{"compound": "BeHgS2", "space_group": "P-4m2, no. 115", "method": "DFT-PBE", "remark": "doubtful: the cell and its end members may not have kept one structure", "formation energy referenced to the F-43m phases of HgS and BeS [meV/atom]": 96.7}